Computed values

GW (G0W0@r2SCAN) gives Sb2Te3 in C2/m a theoretical band gap of 0.53 eV. Experiment gives Sb2Te3 (R-3m) a band gap of 0.3 eV (300 K).

hybrid DFT (HSE06) predicts that triclinic C<sub>15</sub>H<sub>10</sub>ClNO<sub>2</sub> in P-1 has a theoretical band gap of 2.56 eV.